Crystal & System & Functional & Largest angle subtended at Nb by N and O [deg] \\
\hline
gaseous NbO(NH2)3⁻ & doublet, anion of: triamidooxoniobium & ωB97X-D3(BJ) & 114 \\